Task: estimate the HSE06 result for a Ca–Si defect pair (Ca_Al–Si_Al) in wurtzite AlN (charge +1, spin 1/2, about C1 symmetry, nucleus: N with 4 Al at 1.86 to 1.91 Å, 2.79 Å from the atom with the most spin).
Answer: isotropic part of the nitrogen-14 hyperfine tensor 3.78 MHz, ¹⁴N anisotropic hyperfine constant b (A∥ = a + 2b) 3.49 MHz, ¹⁴N nuclear quadrupole coupling constant -0.10 MHz, spin density integrated over the atom's Voronoi cell 0.060 electrons, s-orbital spin population in the atom's PAW sphere 0.002 electrons and N_p↑ − N_p↓ in the atom's PAW sphere 0.045 electrons

Task: estimate the r2SCAN on HSE06 geometries result for substitutional Pd on the Si site (Pd_Si) in β-Si3N4 (#176) (charge +1, spin 1/2, about Cs symmetry, nucleus: N with 3 Si at 1.71 to 1.73 Å, 4.39 Å from the atom with the most spin) (remark: in a test radical the isotropic part was over 25% off the all-electron value).
Answer: isotropic part of the nitrogen-14 hyperfine tensor 4.90 MHz and ¹⁴N anisotropic hyperfine constant b (A∥ = a + 2b) 1.82 MHz